Compound; System; Method; Remark; Result
Hf(NMe2)4 adsorbed on a free sheet of graphene; molecular adsorption, coverage 0.77 nm⁻²; rev-vdW-DF2//r2SCAN+rVV10; not checked against measurements; electronic adsorption energy ΔE_ads, exothermic negative -0.63 eV
adsorbed SiF2(CH3)2 on Mo(110); -; optB88-vdW//rev-vdW-DF2; the same calculation in rev-vdW-DF2 missed its lab check; "adsorbate binding energy (negative = attractive) -0.54 eV; energy of formation from CH4(g), SiH4(g), HF(g) and H2(g) -2.98 eV"
NH3 adsorbed on bare anatase TiO2(001); coverage 0.78 per nm², intact; rev-vdW-DF2//r2SCAN+rVV10; "the real surface's reconstruction is left out; a bond of the surface opens"; electronic adsorption energy ΔE_ads, exothermic negative -1.61 eV
EtOH adsorbed on β-Si3N4(0001) with 6.0 NH2 and 6.0 NH per nm²; molecular adsorption, coverage 0.67 nm⁻²; HSE06-D3//r2SCAN+rVV10; not checked against measurements; electronic adsorption energy ΔE_ads, exothermic negative -0.55 eV
atomic H adsorbed on bare TiN(100); coverage 0.86 per nm²; RPBE; the same calculation in r2SCAN+rVV10 missed its lab check; "electronic adsorption energy ΔE_ads, exothermic negative -1.96 eV; adsorption energy relative to ½ H2 0.33 eV"
adsorbed C2H6 on Rh(111); -; r2SCAN+rVV10//rev-vdW-DF2; "the same calculation in rev-vdW-DF2 missed its lab check; the slab's lower magnetic state isn't used"; "adsorbate binding energy (negative = attractive) -0.40 eV; E_form using CH4 gas and H2 gas as references 0.40 eV"
N2 adspecies on the Al termination of CuAl2(001) (theta phase); -; r2SCAN+rVV10//rev-vdW-DF2; "the same calculation in rev-vdW-DF2 missed its lab check; the surface itself rearranges"; "adsorbate binding energy (negative = attractive) -0.38 eV; E_form using NH3 gas and H2 gas as references 1.61 eV"
PMe3 adsorbed on hydroxylated α-Al2O3(0001), with 15.3 bridging OH per nm²; coverage 0.73 per nm², intact; HSE06-D3//r2SCAN+rVV10; not checked against measurements; electronic adsorption energy ΔE_ads, exothermic negative -0.73 eV
SiCl4 on the 2×1 reconstructed Ge(100) surface terminated by one Cl per dimer atom; molecular adsorption, coverage 0.78 nm⁻²; RPBE-D3//r2SCAN+rVV10; not checked against measurements; electronic adsorption energy ΔE_ads, exothermic negative -0.25 eV
C2H6 on θ-TaN(0001) carrying a complete NH overlayer in the lattice sites of the next N layer; molecular adsorption, coverage 1.12 nm⁻²; r2SCAN+rVV10; "not checked against measurements; an idealized termination"; electronic adsorption energy ΔE_ads, exothermic negative -0.24 eV
H2O adsorbed on Si-terminated MnP-type RhSi(011) (axes b < a < c); -; r2SCAN+rVV10//rev-vdW-DF2; the same calculation in rev-vdW-DF2 missed its lab check; adsorbate binding energy (negative = attractive) -0.77 eV
Zr(NMe2)4 adsorbed on Si(111), with one H on each top Si atom; coverage 0.87 per nm², intact; rev-vdW-DF2//r2SCAN+rVV10; not checked against measurements; electronic adsorption energy ΔE_ads, exothermic negative -0.59 eV